DFT results

silicon-I, In_Si defect, charge 0, spin 1/2, about Cs symmetry, nucleus: Si with 4 Si at 2.35 to 2.36 Å, 3.71 Å from the atom with the most spin, mean of 2 alike
functional: r2SCAN on HSE06 geometries
remark: the cell is far too small for this state
net spin on the atom (in its Voronoi cell): 0.024 electrons